tetragonal Ba₂HfS₄(001)/cubic GeTe(100) junction | r2SCAN+rVV10 | work of separation: 0.513 J/m² | shortest distance across: 2.32 Å | interface dipole: -1.66 eV
trigonal BaSb₂O₆(112̄0)/tetragonal InGaAs₂(001) [zincblende (100)] heterojunction | r2SCAN+rVV10 with HSE06 band edges | valence offset (film less substrate): -3.99 eV | conduction offset (film less substrate): 0.316 eV
rhombohedral KDyS₂(101̄1)/hexagonal MoTe₂(0001) heterojunction, fit 2 | r2SCAN+rVV10 with HSE06 band edges (remark: 4f levels left out) | valence offset (film less substrate): -0.747 eV | conduction offset (film less substrate): 1.21 eV
tetragonal Li₂CN₂(101)/rhombohedral GeTe(112̄0) junction | r2SCAN+rVV10 | work of separation: 0.279 J/m² | shortest distance across: 2.15 Å | interface dipole: -0.993 eV